{"compound": "RuIrGaAl", "space_group": "P4mm", "system": "(110) surface, 6.3 Å film", "method": "DFT-PBEsol", "average nearest-neighbour interatomic distance [Å]": 2.552, "slab thickness between the outermost nuclei [Å]": 4.544, "minimum distance between any two atoms [Å]": 2.519}
{"compound": "GeSiN2O", "space_group": "P21, no. 4", "system": "(100) surface plane, t_film = 14.5 Å", "method": "DFT-PBE", "average nearest-neighbour interatomic distance [Å]": 1.697, "slab thickness between the outermost nuclei [Å]": 12.99, "minimum distance between any two atoms [Å]": 1.611}
{"compound": "potassium trisulfide", "space_group": "Cmc21, no. 36", "system": "(100) surface plane, t_film = 11.0 Å", "method": "DFT-PBE", "average nearest-neighbour interatomic distance [Å]": 2.522, "slab thickness between the outermost nuclei [Å]": 10.50, "minimum distance between any two atoms [Å]": 2.083}
{"compound": "Mo2WTa2", "space_group": "Fmmm, no. 69", "system": "(010) surface plane, t_film = 6.9 Å", "method": "DFT-PBEsol", "average nearest-neighbour interatomic distance [Å]": 2.702, "slab thickness between the outermost nuclei [Å]": 4.621, "minimum distance between any two atoms [Å]": 2.661}
{"compound": "hcp ruthenium", "space_group": "P63/mmc, no. 194", "system": "(10-10) surface plane, t_film = 9.3 Å", "method": "DFT (LDA)", "average nearest-neighbour interatomic distance [Å]": 2.583, "slab thickness between the outermost nuclei [Å]": 7.495, "minimum distance between any two atoms [Å]": 2.569}
{"compound": "TiGe2O6", "space_group": "C2", "system": "(001) surface, 17.6 Å film", "method": "DFT-PBE", "average nearest-neighbour interatomic distance [Å]": 1.766, "slab thickness between the outermost nuclei [Å]": 14.87, "minimum distance between any two atoms [Å]": 1.753}
{"compound": "Al12Ta", "system": "film, in (001) orientation,, thickness ~8 Å, Ti replacing the outermost Al atoms", "method": "DFT-PBE", "average nearest-neighbour interatomic distance [Å]": 2.706, "geometric thickness (center to center of the outermost atoms) [Å]": 6.788, "substituent–host nearest-neighbor distance in the film [Å]": 2.686}
{"compound": "NbScSi2", "space_group": "Pmc21, no. 26", "system": "(010) surface plane, t_film = 15.6 Å", "method": "DFT-PBE", "average nearest-neighbour interatomic distance [Å]": 2.536, "slab thickness between the outermost nuclei [Å]": 14.59, "minimum distance between any two atoms [Å]": 2.390}
{"compound": "hcp silver", "space_group": "P63/mmc, no. 194", "system": "(0001) surface plane, t_film = 21.1 Å", "method": "DFT-PBEsol", "average nearest-neighbour interatomic distance [Å]": 2.861, "slab thickness between the outermost nuclei [Å]": 18.68, "minimum distance between any two atoms [Å]": 2.858}
{"compound": "CoCu2Ti", "space_group": "P4mm", "system": "(110) surface, 6.4 Å film", "method": "DFT-PBEsol", "average nearest-neighbour interatomic distance [Å]": 2.391, "slab thickness between the outermost nuclei [Å]": 4.354, "minimum distance between any two atoms [Å]": 2.291}
{"compound": "NiPtGe2", "space_group": "Pmn21, no. 31", "system": "(100) surface plane, t_film = 5.4 Å", "method": "DFT-PBEsol", "average nearest-neighbour interatomic distance [Å]": 2.375, "slab thickness between the outermost nuclei [Å]": 3.632, "minimum distance between any two atoms [Å]": 2.299}
{"compound": "WTi2Si6", "space_group": "C2/m, no. 12", "system": "(100) surface plane, t_film = 8.1 Å", "method": "DFT-PBEsol", "average nearest-neighbour interatomic distance [Å]": 2.493, "slab thickness between the outermost nuclei [Å]": 6.321, "minimum distance between any two atoms [Å]": 2.424}
{"compound": "MoSeTe", "space_group": "P3m1, no. 156", "system": "two-dimensional (2D) nanosheet, 2-layer-thick film", "method": "rev-vdW-DF2", "average nearest-neighbour interatomic distance [Å]": 2.610, "geometric thickness (center to center of the outermost atoms) [Å]": 10.26, "average spacing between adjacent layers [Å]": 6.771}
{"compound": "SbGaSe2Te", "space_group": "Cm", "system": "sheet, 2 layers", "method": "PBE+D3(BJ)", "average nearest-neighbour interatomic distance [Å]": 2.711, "geometric thickness (center to center of the outermost atoms) [Å]": 15.94, "average spacing between adjacent layers [Å]": 9.356}
{"compound": "NiTiGe", "space_group": "Pnma, no. 62", "system": "(100) surface plane, t_film = 12.2 Å", "method": "DFT (LDA)", "average nearest-neighbour interatomic distance [Å]": 2.348, "slab thickness between the outermost nuclei [Å]": 11.35, "minimum distance between any two atoms [Å]": 2.233}
{"compound": "zinc blende ZnO", "system": "(110) surface plane, t_film = 9.7 Å", "method": "DFT-r2SCAN", "average nearest-neighbour interatomic distance [Å]": 1.927, "slab thickness between the outermost nuclei [Å]": 8.086, "minimum distance between any two atoms [Å]": 1.858}
{"compound": "HfOS", "space_group": "P213", "system": "(001) surface, 5.6 Å film", "method": "DFT-PBEsol", "average nearest-neighbour interatomic distance [Å]": 2.099, "slab thickness between the outermost nuclei [Å]": 4.280, "minimum distance between any two atoms [Å]": 1.903}
{"compound": "CuCo2", "space_group": "C2/m, no. 12", "system": "(100) surface plane, t_film = 9.0 Å", "method": "DFT-PBE", "average nearest-neighbour interatomic distance [Å]": 2.433, "slab thickness between the outermost nuclei [Å]": 8.505, "minimum distance between any two atoms [Å]": 2.389}
{"compound": "WGeSi", "system": "film, in (001) orientation,, ~12 Å thick ({101} of the parent tetragonal lattice), outermost Ge replaced by Ti", "method": "DFT-PBEsol", "average nearest-neighbour interatomic distance [Å]": 2.605, "geometric thickness (center to center of the outermost atoms) [Å]": 11.20, "substituent–host nearest-neighbor distance in the film [Å]": 2.662}
{"compound": "CuIr2", "space_group": "I4/mcm, no. 140", "system": "(101) surface plane, t_film = 3.5 Å", "method": "DFT-PBEsol", "average nearest-neighbour interatomic distance [Å]": 2.482, "slab thickness between the outermost nuclei [Å]": 3.180, "minimum distance between any two atoms [Å]": 2.445}
{"compound": "TiVSi2", "space_group": "Immm", "system": "(100) surface, 5.1 Å film", "method": "DFT-PBEsol", "average nearest-neighbour interatomic distance [Å]": 2.519, "slab thickness between the outermost nuclei [Å]": 3.511, "minimum distance between any two atoms [Å]": 2.459}
{"compound": "tetragonal zirconia", "system": "(100) surface plane, t_film = 5.4 Å", "method": "DFT-PBEsol", "average nearest-neighbour interatomic distance [Å]": 2.061, "slab thickness between the outermost nuclei [Å]": 3.822, "minimum distance between any two atoms [Å]": 2.038}
{"compound": "NbTiC2", "space_group": "R-3m, no. 166", "system": "(10-10) surface plane, t_film = 4.5 Å", "method": "DFT-PBEsol", "average nearest-neighbour interatomic distance [Å]": 2.025, "slab thickness between the outermost nuclei [Å]": 3.391, "minimum distance between any two atoms [Å]": 2.001}
{"compound": "ordered Al0.75Ga0.25P", "space_group": "Cm, no. 8", "system": "(010) surface plane, t_film = 5.8 Å", "method": "DFT-PBEsol", "average nearest-neighbour interatomic distance [Å]": 2.330, "slab thickness between the outermost nuclei [Å]": 4.224, "minimum distance between any two atoms [Å]": 2.298}
{"compound": "ordered Ga0.8Al0.2Sb", "space_group": "R3m, no. 160", "system": "(11-20) surface plane, t_film = 4.3 Å", "method": "DFT-PBEsol", "average nearest-neighbour interatomic distance [Å]": 2.607, "slab thickness between the outermost nuclei [Å]": 2.796, "minimum distance between any two atoms [Å]": 2.600}
{"compound": "GaTiSb", "space_group": "Fdd2, no. 43", "system": "(100) surface plane, t_film = 7.9 Å", "method": "DFT-PBEsol", "average nearest-neighbour interatomic distance [Å]": 2.670, "slab thickness between the outermost nuclei [Å]": 6.965, "minimum distance between any two atoms [Å]": 2.614}
{"compound": "L12 HfAl3", "space_group": "Pm-3m", "system": "(111) surface, 7.0 Å film", "method": "DFT-PBEsol", "average nearest-neighbour interatomic distance [Å]": 2.819, "slab thickness between the outermost nuclei [Å]": 5.058, "minimum distance between any two atoms [Å]": 2.761}
{"compound": "Ga2AlP2Sb", "space_group": "P3m1", "system": "(11-20) surface, 8.1 Å film", "method": "DFT-PBE", "average nearest-neighbour interatomic distance [Å]": 2.411, "slab thickness between the outermost nuclei [Å]": 7.322, "minimum distance between any two atoms [Å]": 2.335}
{"compound": "tungsten mononitride", "space_group": "P63mc, no. 186", "system": "(11-20) surface plane, t_film = 5.8 Å", "method": "DFT-PBEsol", "average nearest-neighbour interatomic distance [Å]": 1.954, "slab thickness between the outermost nuclei [Å]": 4.504, "minimum distance between any two atoms [Å]": 1.913}
{"compound": "delafossite copper indium oxide", "space_group": "R-3m, no. 166", "system": "(11-20) surface plane, t_film = 5.0 Å", "method": "DFT-PBEsol", "average nearest-neighbour interatomic distance [Å]": 1.883, "slab thickness between the outermost nuclei [Å]": 3.250, "minimum distance between any two atoms [Å]": 1.788}
{"compound": "ordered SrClBr0.5I0.5", "space_group": "R3m, no. 160", "system": "(11-20) surface plane, t_film = 4.8 Å", "method": "DFT-PBE", "average nearest-neighbour interatomic distance [Å]": 2.916, "slab thickness between the outermost nuclei [Å]": 3.718, "minimum distance between any two atoms [Å]": 2.776}
{"compound": "Al4WTi", "space_group": "Amm2, no. 38", "system": "(010) surface plane, t_film = 7.7 Å", "method": "DFT-PBE", "average nearest-neighbour interatomic distance [Å]": 2.692, "slab thickness between the outermost nuclei [Å]": 6.224, "minimum distance between any two atoms [Å]": 2.564}